DFT results

[rVV10] YHSe2 (Pmn21, #31): bulk elastic modulus = 27 GPa
[GGA-PBEsol] Cd4SbAsCl2 (I-4, #82): bulk elastic modulus = 32 GPa